DFT results

Si3GeSn2 (P3m1), Bi-for-Sn substitution (Bi_Sn) (site 1 of 2), with 25% bismuth by DFT (PBEsol) => density of states within about 0.4 eV of the Fermi energy 0.254 states/eV per atom
beta-tritin tetranitride by DFT (PBEsol) => atomic volume 17 Å3/atom
Ga2AlAsSb2 (Cmc21) by DFT (PBEsol) => E_f -0.2 eV per atom
Ti2NbN3 (C2/m) by SevenNet-0 (machine-learned potential) => atomic volume 10 Å3/atom
Pd6AlBBi (P-6), neutral B self-interstitial (B_i), 27-atom cell, chemical potentials of the pure elements by SCAN (remark: doubtful: it includes the strain energy of another functional's geometry) => formation enthalpy 0.2 eV
iron(III) oxychloride (Pmmn), 2D sheet, 1-layer by LDA+U (remark: not the ground state) => electron affinity χ 6.4 eV
CaAgCoAs2 (I-4m2) by DFT (PBEsol) (remark: not the ground state) => net spin moment 0.2 μ_B/atom
InGaSeTe (R3m) by PBE+D3 (remark: doubtful: it includes the strain energy of another functional's geometry) => E_f -0.4 eV per atom